atomic O on Me-amd-precovered (2.4 nm⁻²) Ru(10-15), 1.69 nm² cell, Me-amd: N,N'-dimethylacetamidinate; r²SCAN+rVV10//rev-vdW-DF2 (remark: the same calculation in rev-vdW-DF2 missed its lab check on clean surfaces; the clean surface's cell may differ in width); change in adsorption energy from the clean surface (positive if weaker) 0.16 eV
MoOCl3 on Cl-precovered Mo(110) (8.0 Cl/nm²), 1.12 nm² of surface per periodic cell; RPBE//rev-vdW-DF2 (remark: the same calculation in rev-vdW-DF2 missed its lab check on clean surfaces; the layer rearranges into a higher form than its reference, and a lower one may exist; an adsorbed state may be short-lived; it may split as it lands); change in adsorption energy from the clean surface (positive if weaker) 5.02 eV
H2O(ad) on an Ir(211) slab preloaded with 1.6 acac ligands per nm², 1.82 nm² cell, acac: acetylacetonate; RPBE//rev-vdW-DF2 (remark: the same calculation in rev-vdW-DF2 missed its lab check on clean surfaces; the layer rearranges into a lower form than its reference; the search may have missed a lower arrangement of the layer; the clean surface's cell may differ in width); change in adsorption energy from the clean surface (positive if weaker) -0.04 eV
Rh(cyclo[C(CH2)CHCHCHCH]) adsorbed on Rh(211) precovered with 5.6 O atoms per nm², 1.07 nm² of surface per periodic cell; optB88-vdW//rev-vdW-DF2 (remark: the same calculation in rev-vdW-DF2 missed its lab check on clean surfaces; an adsorbate's ring lies on the surface, and has nearly left its metal; the search may have missed a lower arrangement of the layer; it binds differently on the clean surface); change in adsorption energy from the clean surface (positive if weaker) 0.60 eV